Calculated properties

compound; space group; case; method; remark; result
PbZrO3; P4mm; -; HSEsol; -; computed band gap Eg 3.14 eV
AuNi3; Pm-3m; -; MACE-MPA-0 (machine-learned potential); -; ΔHf 0.10 eV atom⁻¹
Ni; I4/mmm; -; GGA-PBE; doubtful; density of electronic states g(E) within roughly 0.4 eV on either side of the Fermi level 2.147 states/eV per atom
Co3Fe3Mn2; Pmmm; using the Fe3Co3Pt2 cell parameters; GGA-PBEsol; -; magnetic moment 2.16 μ_B/atom